DFT results

Within r2SCAN, an In atom (bonded to 6 O; 3.40 Å from the defect) at an O vacancy holding two H (charge 0; as two H on metals; the missing O was bonded to 1 In, 1 Ga and 2 Zn; nearest metals In at 1.9 Å, Ga at 2.0 Å, Zn at 2.1 Å, Zn at 2.2 Å and Zn at 3.6 Å) in amorphous In-Ga-Zn oxide (In:Ga:Zn = 2:1:1) (remark: such values missed their lab check, which had only other elements; a learned potential made the glass) is found to have a ¹¹⁵In C_Q of -314 MHz and an electric field gradient asymmetry parameter of 0.79. An In atom (bonded to 5 O; 2.82 Å from the defect) at interstitial H (charge -1; as a hydroxyl; nearest metals In at 2.6 Å, In at 2.7 Å, In at 2.8 Å, In at 2.9 Å and In at 3.0 Å) in In$_{2}$O$_{3}$ in the amorphous state was studied in r2SCAN (remark: such values missed their lab check, which had only other elements; a learned potential made the glass; metals trap two of the electrons, and in HSE06 such forms are almost never as stable as charge +1; includes a lasting rearrangement of the glass), where its ¹¹⁵In C_Q equals 210 MHz and its electric field gradient asymmetry parameter equals 0.38. Within HSE06 on r2SCAN geometries, an In atom (bonded to 5 O; 2.34 Å from the defect) at an O vacancy (charge +2; the missing O was bonded to 1 In, 1 Ga and 2 Zn; nearest metals Zn at 1.8 Å, In at 2.3 Å, Zn at 2.5 Å, Zn at 3.0 Å and Ga at 3.1 Å) in amorphous In-Ga-Zn-O (In:Ga:Zn = 1:1:2) (remark: such values missed their lab check, which had only other elements; a learned potential made the glass; includes a lasting rearrangement of the glass) is found to have a ¹¹⁵In C_Q of 419 MHz. Within r2SCAN, an In atom (bonded to 6 O; to 5 O without the defect; 3.98 Å from the defect) at interstitial H (charge -1; as H on metal; nearest metals In at 1.7 Å, In at 2.2 Å, Zn at 2.3 Å, Zn at 3.4 Å and In at 3.5 Å) in amorphous In-Ga-Zn-O (In:Ga:Zn = 10:1:1) (remark: such values missed their lab check, which had only other elements; a learned potential made the glass; usually not the lowest form at this charge; includes a lasting rearrangement of the glass) is found to have a ¹¹⁵In C_Q of -311 MHz and an electric field gradient asymmetry parameter of 0.85. An In atom (bonded to 5 O and 1 H; to 6 O without the defect; 2.33 Å from the defect) at an O vacancy holding two H (charge +2; as one H on metal and a hydroxyl; the missing O was bonded to 4 In; nearest metals In at 2.1 Å, In at 2.2 Å, In at 2.3 Å, In at 2.6 Å and In at 3.6 Å) in amorphous In-Ga oxide (In:Ga = 2:1) was studied in r2SCAN (remark: such values missed their lab check, which had only other elements; a learned potential made the glass), where its ¹¹⁵In C_Q equals 228 MHz and its electric field gradient asymmetry parameter equals 0.84. An In atom (bonded to 6 O; 3.50 Å from the defect) at interstitial H (charge -1; as H on metal; nearest metals Ga at 1.7 Å, Zn at 1.8 Å, Ga at 2.2 Å, Ga at 2.6 Å and In at 3.5 Å) in amorphous In-Ga-Zn-O (In:Ga:Zn = 1:3:6) was studied in r2SCAN (remark: such values missed their lab check, which had only other elements; a learned potential made the glass; usually not the lowest form at this charge), where its ¹¹⁵In C_Q equals -300 MHz and its electric field gradient asymmetry parameter equals 0.25. An In atom (bonded to 6 O; 3.49 Å from the defect) at an O vacancy (charge 0; the missing O was bonded to 2 In and 1 Ga; nearest metals In at 1.5 Å, Ga at 1.7 Å, In at 2.5 Å, Zn at 3.2 Å and In at 3.5 Å) in InGaZnO$_{4}$ (amorphous, low density, 5.53 g/cm³) was studied in HSE06 on r2SCAN geometries (remark: such values missed their lab check, which had only other elements; a learned potential made the glass; the sign means little, as η is near 1), where its ¹¹⁵In C_Q equals 121 MHz. Within HSE06 on r2SCAN geometries, an In atom (with a share of the trapped electrons; neighbours O at 2.08, 2.09 and 2.14 Å; nearest metal Zn at 2.77 Å; 1.24 Å from the defect) at an O vacancy (charge 0; the missing O was bonded to 3 In and 1 Zn; nearest metals In at 1.2 Å, Zn at 2.1 Å, In at 2.3 Å, In at 3.1 Å and In at 3.2 Å) in amorphous In-Zn oxide (In:Zn = 1:2) (remark: such values missed their lab check, which had only other elements; a learned potential made the glass; the structure isn't a minimum in HSE06) is found to have a ¹¹⁵In C_Q of -178 MHz and an electric field gradient asymmetry parameter of 0.65. Within LAK on r2SCAN geometries, an In atom (bonded to 5 O; 2.63 Å from the defect) at interstitial H (charge -1; as a hydroxyl; nearest metals Zn at 2.6 Å, In at 2.6 Å, In at 2.7 Å, Ga at 3.0 Å and Ga at 3.1 Å) in amorphous In-Ga-Zn-O (In:Ga:Zn = 1:3:2) (remark: such values missed their lab check, which had only other elements; a learned potential made the glass; metals trap two of the electrons, and in HSE06 such forms are almost never as stable as charge +1) is found to have a ¹¹⁵In C_Q of -436 MHz. An In atom (bonded to 6 O; to 5 O without the defect; 3.80 Å from the defect) at an O vacancy (charge +2; the missing O was bonded to 2 In, 1 Ga and 1 Zn; nearest metals Ga at 2.3 Å, In at 2.3 Å, In at 2.5 Å, Zn at 2.7 Å and In at 3.6 Å) in amorphous In-Ga-Zn-O (In:Ga:Zn = 4:1:1) was studied in HSE06 on r2SCAN geometries (remark: such values missed their lab check, which had only other elements; a learned potential made the glass; includes a lasting rearrangement of the glass; the sign means little, as η is near 1), where its ¹¹⁵In C_Q equals 145 MHz. Within HSE06 on r2SCAN geometries, an In atom (bonded to 5 O; to 6 O without the defect; 2.42 Å from the defect) at an O vacancy holding one H (charge +1; as H on metal; the missing O was bonded to 1 In and 3 Zn; nearest metals Zn at 2.0 Å, Zn at 2.0 Å, In at 2.4 Å, Zn at 2.4 Å and Zn at 3.2 Å) in amorphous indium zinc oxide with an atomic In:Zn ratio of 1:3 (remark: such values missed their lab check, which had only other elements; a learned potential made the glass) is found to have a ¹¹⁵In C_Q of 325 MHz. Within HSE06 on r2SCAN geometries, an In atom (bonded to 5 O at 2.06 to 2.22 Å) in amorphous In-Ga-Zn oxide (In:Ga:Zn = 5:1:6) (defect-free, quenched sample 3) (remark: such values missed their lab check, which had only other elements; a learned potential made the glass) is found to have a ¹¹⁵In C_Q of 123 MHz. Within HSE06 on r2SCAN geometries, an In atom (bonded to 6 O; 3.83 Å from the defect) at an O vacancy holding one H (charge -1; as H on metal; the missing O was bonded to 1 In, 1 Ga and 2 Zn; nearest metals In at 1.4 Å, In at 2.1 Å, In at 2.1 Å, Zn at 3.0 Å and Ga at 3.4 Å) in amorphous In-Ga-Zn-O (In:Ga:Zn = 4:2:3) (remark: such values missed their lab check, which had only other elements; a learned potential made the glass; metals trap two of the electrons, and in HSE06 such forms are almost never as stable as charge +1) is found to have a ¹¹⁵In C_Q of -291 MHz. Within LAK on r2SCAN geometries, an In atom (bonded to 5 O; 2.83 Å from the defect) at interstitial H (charge -1; as a hydroxyl; nearest metals In at 2.5 Å, Zn at 2.7 Å, In at 2.7 Å, In at 2.8 Å and Zn at 3.1 Å) in amorphous In-Ga-Zn-O (In:Ga:Zn = 3:1:1) (remark: such values missed their lab check, which had only other elements; a learned potential made the glass; it may ionize in a larger cell; metals trap two of the electrons, and in HSE06 such forms are almost never as stable as charge +1) is found to have a ¹¹⁵In C_Q of -258 MHz. An In atom (bonded to 4 O at 2.05 to 2.12 Å) in amorphous indium zinc oxide with an atomic In:Zn ratio of 2:1 (melt-quench model no. 1, without defects) was studied in LAK on r2SCAN geometries (remark: such values missed their lab check, which had only other elements; a learned potential made the glass), where its ¹¹⁵In C_Q equals 189 MHz. Within r2SCAN, an In atom (bonded to 6 O at 2.15 to 2.47 Å) in amorphous indium gallium oxide with an atomic In:Ga ratio of 3:1 (melt-quench model no. 1, without defects) (remark: such values missed their lab check, which had only other elements; a learned potential made the glass) is found to have a ¹¹⁵In C_Q of 203 MHz and an electric field gradient asymmetry parameter of 0.18. Within r2SCAN, an In atom (bonded to 6 O at 2.12 to 2.35 Å) in amorphous In-Ga-Zn-O (In:Ga:Zn = 5:1:3) (melt-quench model no. 1, without defects) (remark: such values missed their lab check, which had only other elements; a learned potential made the glass) is found to have a ¹¹⁵In C_Q of -149 MHz and an electric field gradient asymmetry parameter of 0.37. Within LAK on r2SCAN geometries, an In atom (bonded to 6 O at 2.08 to 2.31 Å) in amorphous indium gallium oxide with an atomic In:Ga ratio of 1:1 (melt-quench model no. 3, without defects) (remark: such values missed their lab check, which had only other elements; a learned potential made the glass) is found to have a ¹¹⁵In C_Q of -148 MHz. Within HSE06 on r2SCAN geometries, an In atom (bonded to 6 O at 2.06 to 2.27 Å) in amorphous In-Ga-Zn-O (In:Ga:Zn = 1:1:4) (melt-quench model no. 3, without defects) (remark: such values missed their lab check, which had only other elements; a learned potential made the glass) is found to have a ¹¹⁵In C_Q of 218 MHz. Within LAK on r2SCAN geometries, an In atom (bonded to 5 O; 2.64 Å from the defect) at interstitial H (charge -1; as a hydroxyl; nearest metals Ga at 2.3 Å, Zn at 2.3 Å, In at 2.6 Å, Ga at 2.8 Å and Ga at 3.0 Å) in amorphous In-Ga-Zn-O (In:Ga:Zn = 1:2:1) (remark: such values missed their lab check, which had only other elements; a learned potential made the glass; it may ionize in a larger cell; metals trap two of the electrons, and in HSE06 such forms are almost never as stable as charge +1) is found to have a ¹¹⁵In C_Q of 318 MHz. An In atom (bonded to 6 O; to 5 O without the defect; 2.89 Å from the defect) at interstitial H (charge +1; as a hydroxyl; nearest metals In at 2.6 Å, Zn at 2.6 Å, In at 2.7 Å, In at 2.9 Å and In at 3.0 Å) in amorphous indium zinc oxide with an atomic In:Zn ratio of 1:1 was studied in r2SCAN (remark: such values missed their lab check, which had only other elements; a learned potential made the glass; includes a lasting rearrangement of the glass), where its ¹¹⁵In C_Q equals -148 MHz and its electric field gradient asymmetry parameter equals 0.71. Within LAK on r2SCAN geometries, an In atom (bonded to 6 O; 3.53 Å from the defect) at an O vacancy (charge +2; the missing O was bonded to 2 In, 1 Ga and 1 Zn; nearest metals Zn at 2.5 Å, In at 2.8 Å, Ga at 2.8 Å, In at 3.3 Å and In at 3.5 Å) in amorphous In-Ga-Zn-O (In:Ga:Zn = 3:2:1) (remark: such values missed their lab check, which had only other elements; a learned potential made the glass; includes a lasting rearrangement of the glass) is found to have a ¹¹⁵In C_Q of 199 MHz. Within r2SCAN with semicore states, an In atom (bonded to 6 O at 2.11 to 2.34 Å) in amorphous In-Ga-Zn oxide (In:Ga:Zn = 2:1:2) (defect-free, quenched sample 4) (remark: such values missed their lab check, which had only other elements; a learned potential made the glass) is found to have a ¹¹⁵In C_Q of 205 MHz. Within HSE06 on r2SCAN geometries, an In atom (bonded to 5 O at 2.07 to 2.32 Å) in amorphous In-Ga-Zn-O (In:Ga:Zn = 3:1:2) (melt-quench model no. 3, without defects) (remark: such values missed their lab check, which had only other elements; a learned potential made the glass) is found to have a ¹¹⁵In C_Q of -241 MHz.